DFT results

| compound | space group | system | method | remark | A_iso(²⁹Si) [MHz] | ²⁹Si anisotropic HFCC A_aniso (A∥ = A_iso + 2A_aniso) [MHz] |
|---|---|---|---|---|---|---|
| 4H-silicon carbide | P63mc, no. 186 | substitutional Be on the C site, 4H polytype, charge -1, spin 1/2, on the quasi-cubic site of C, about Cs symmetry, nucleus: Si with 4 C at 1.86 to 1.90 Å, 4.81 Å from the atom with the most spin, mean of 2 alike | r2SCAN on HSE06 geometries | the isotropic part lacks core polarization | -7.92 | -1.04 |